Calculated properties

Compound & Space group & Functional & Result \\
\hline
MgPt$_7$As$_2$ & I4/mmm, no. 139 & r²SCAN & DOS at the Fermi level (SOC included) 0.40 per eV per atom \\
LaCuZn & P$\bar{6}$m2, no. 187 & r²SCAN & C$_{11}$ 97.9 GPa; C$_{12}$ 71.5 GPa; C$_{13}$ 50.2 GPa; C$_{33}$ 56.3 GPa; C$_{44}$ 13.7 GPa \\
PuFeAl & C2/m, no. 12 & r²SCAN & magnetization 0.73 T; P(E$_F$) 57 % \\
TiMnCo2Rh2Al2 & P-4m2 & r²SCAN with spin–orbit coupling & orbital magnetic moment of cobalt with spins along the a axis 0.027 μB; orbital magnetic moment of rhodium with spins along the a axis 0.000 μB \\
Ni$_3$PdTe$_8$ & C2/m, no. 12 & r²SCAN+rVV10 & small-sphere absorption in water over the 400–700 nm range 21 μm²/μm³; small-sphere absorption in water over the 700–1350 nm range 5.5 μm²/μm³ \\
Sc$_8$CS$_3$ & R$\bar{3}$m, no. 166 & r²SCAN & Fermi-level DOS projected onto Sc 3d orbitals (per eV per Sc atom) 0.66; Fermi-level DOS projected onto C 2p orbitals (per eV per C atom) 0.058; Fermi-level DOS projected onto S 3p orbitals (per eV per S atom) 0.033 \\
LaPt$_2$Al$_4$Si & P4/nmm, no. 129 & r²SCAN & La 5d electron count per atom (filled states) 2.2; band center ε_5d − E$_F$ of occupied La states -2.74 eV; La 4f electron count per atom (filled states) 0.2; band center ε_4f − E$_F$ of occupied La states -1.97 eV; Pt 5d electron count per atom (filled states) 9.0; band center ε_5d − E$_F$ of occupied Pt states -4.25 eV \\
Cs5PuO6 & C2/m & r²SCAN & magnitude of the spin contribution to the plutonium magnetic moment in the presence of SOC 1.11 μB; net spin magnetic moment including spin–orbit interaction 0.96 μB per formula unit \\
Y$_4$Ru$_3$Ag & P4/mmm, no. 123 & r²SCAN & Y 4d electron count per atom (filled states) 2.1; band center ε_4d − E$_F$ of occupied Y states -1.86 eV; Ru 4d electron count per atom (filled states) 7.5; band center ε_4d − E$_F$ of occupied Ru states -1.58 eV; Ag 4d electron count per atom (filled states) 9.8; band center ε_4d − E$_F$ of occupied Ag states -5.23 eV \\
Sc$_2$Ir & Fd$\bar{3}$m, no. 227 & r²SCAN & imaginary dielectric function ε$_2$ (interband only) at 0.5 eV 68; imaginary dielectric function ε$_2$ (interband only) at 0.75 eV 34; imaginary dielectric function ε$_2$ (interband only) at 1 eV 47; imaginary dielectric function ε$_2$ (interband only) at 1.25 eV 36; imaginary dielectric function ε$_2$ (interband only) at 1.5 eV 27; imaginary dielectric function ε$_2$ (interband only) at 2 eV 25 \\
C$_{16}$H$_{20}$Br$_4$CdN$_6$O$_8$ & P$\bar{1}$, no. 2 & r²SCAN+rVV10 & N 2p electron count per atom (filled states) 3.4; barycentre of the filled part of the N 2p band referenced to the valence band edge E$_v$ -4.70 eV; H 1s electron count per atom (filled states) 0.6; barycentre of the filled part of the H 1s band referenced to the valence band edge E$_v$ -5.89 eV; Br 4p electron count per atom (filled states) 5.0; barycentre of the filled part of the Br 4p band referenced to the valence band edge E$_v$ -2.32 eV \\
Tb$_5$Ru$_{19}$P$_{12}$ & P$\bar{6}$2m, no. 189 & r²SCAN & Fermi-level DOS projected onto Tb 5d orbitals (per eV per Tb atom) 0.36; Fermi-level DOS projected onto Ru 4d orbitals (per eV per Ru atom) 0.57; Fermi-level DOS projected onto P 3p orbitals (per eV per P atom) 0.12 \\